Sc₂InAl (P4/mmm, #123) by PET-MAD-S 1.6 (machine-learned potential) → Γ-point frequency of the computational cell's topmost phonon branch 297.1 1/cm
FeRh₂In (R3̄m, #166), ε_biax = -1% in the (0001) plane by SevenNet-0 (machine-learned potential) (remark: not the ground state) → Γ-point frequency of the computational cell's topmost phonon branch 189.2 1/cm, energy relative to the unstrained structure 2.004 meV/atom, mean in-plane stress σ_∥ (positive = tensile) -2.061 GPa
Y₂O₃ (yttrium sesquioxide) (R3̄c, #167) by HSEsol → Γ-point frequency of the computational cell's topmost phonon branch 599.2 1/cm
Tl₂ICl (Pm, #6) by DFT-LDA → Γ-point frequency of the computational cell's topmost phonon branch 119.0 1/cm
KNa₃C₄N₄ (Fmm2, #42) by PET-OMAD-S (machine-learned potential) → Γ-point frequency of the computational cell's topmost phonon branch 2112 1/cm
RbK₃Br₄F₄ (Amm2, #38) by SevenNet-0 (machine-learned potential) → Γ-point frequency of the computational cell's topmost phonon branch 303.9 1/cm, alloy formation enthalpy from the I4/mmm parent compounds KBrF and RbBrF 3.061 meV/atom
SnGe₃Te₄ (R3m, #160) by r²SCAN → Γ-point frequency of the computational cell's topmost phonon branch 152.8 1/cm, alloy formation enthalpy from the R3m parent compounds GeTe and SnTe 15.62 meV/atom
La2H2Te2SeS (Pm) by GGA-PBEsol → Γ-point frequency of the computational cell's topmost phonon branch 2213 1/cm
Li₂ThGeSe₃S (Pm, #6) by PET-MAD-S 1.6 (machine-learned potential) → Γ-point frequency of the computational cell's topmost phonon branch 275.3 1/cm
ZnGaAlO₄ (I4̄, #82) by r²SCAN → Γ-point frequency of the computational cell's topmost phonon branch 748.8 1/cm
CdHg₂S₃ (P1, #1) by PET-OMat-S+D3(BJ) (machine-learned potential) → Γ-point frequency of the computational cell's topmost phonon branch 330.6 1/cm, alloy formation enthalpy from the P3221 parent compounds HgS and CdS 9.216 meV/atom
K2ZnSe2 (Immm) by r²SCAN → Γ-point frequency of the computational cell's topmost phonon branch 196.5 1/cm
Y₄Se₃OF₄ (I4mm, #107) by r²SCAN → Γ-point frequency of the computational cell's topmost phonon branch 616.4 1/cm
Na3Ag3SbAs (R3m) by HSE → Γ-point frequency of the computational cell's topmost phonon branch 237.5 1/cm, alloy formation enthalpy from the R3̄m parent compounds Na₃Ag₃Sb₂ and Na₃Ag₃As₂ 3.070 meV/atom
Ba₈SbP₃ (Amm2, #38) by PET-MAD-S 1.6 (machine-learned potential) → Γ-point frequency of the computational cell's topmost phonon branch 205.3 1/cm
FrKBr₂ (R3̄m, #166) by r²SCAN → Γ-point frequency of the computational cell's topmost phonon branch 116.7 1/cm
YScGe₂ (Pm, #6) by SevenNet-0 (machine-learned potential) → Γ-point frequency of the computational cell's topmost phonon branch 209.9 1/cm, alloy formation enthalpy from the Cmcm parent compounds ScGe and YGe 15.74 meV/atom
In₃Ga₂AlP₂As₄ (P1, #1) by HSE → Γ-point frequency of the computational cell's topmost phonon branch 394.6 1/cm, alloy formation enthalpy from the R3 parent compounds Ga₅AlP₂As₄ and In₅AlP₂As₄ 9.060 meV/atom
LaSeF (Cmcm) by PET-MAD-S 1.6 (machine-learned potential) → Γ-point frequency of the computational cell's topmost phonon branch 374.3 1/cm
MgHfNi₂ (Cmmm, #65) by SevenNet-l3i5 (machine-learned potential) → Γ-point frequency of the computational cell's topmost phonon branch 261.7 1/cm
Ti₂CoS₃ (P6₃22, #182) by PET-OMat-S (machine-learned potential) (remark: not the ground state) → Γ-point frequency of the computational cell's topmost phonon branch 386.3 1/cm
Ba₄SbP (Cmcm, #63) by rev-vdW-DF2 → Γ-point frequency of the computational cell's topmost phonon branch 172.8 1/cm
La₇YSe₁₂ (C2, #5) by HSE → Γ-point frequency of the computational cell's topmost phonon branch 202.8 1/cm, alloy formation enthalpy from the Fddd parent compounds La₂Se₃ and Y₂Se₃ -0.468 meV/atom
Sr₂WO₅ (C2/c, #15), ε_biax = -1.2% in the (001) plane by PET-OMAD-S (machine-learned potential) → Γ-point frequency of the computational cell's topmost phonon branch 848.8 1/cm, energy relative to the unstrained structure 2.081 meV/atom, mean in-plane stress σ_∥ (positive = tensile) -1.963 GPa